First-principles data

Compound & Space group & Functional & Result \\
\hline
Zr₅Ru₆Zn & Immm & r2SCAN meta-GGA & absorption of a small sphere in water (400 to 700 nm) 8.8 μm²/μm³; absorption of a small sphere in water (700 to 1350 nm) 4.7 μm²/μm³ \\
MnRh₅Al₄ & P4/mmm & r2SCAN meta-GGA & field gradient Vzz (Mn) 0.72 ×10²¹ V/m²; field gradient's asymmetry (Mn) 0.00; quadrupole coupling size (Mn) 5.71 MHz; highest NQR line (Mn) 1.71 MHz \\